First-principles data

Hf1 In1 Li2 Zn2 (I4/mmm) by r2SCAN+SOC (remark: doubtful) → ΔH_mix relative to Li₂HfZn₃ (P4/mmm) and Li₂HfIn₃ (P4/mmm) 4.903 meV atom⁻¹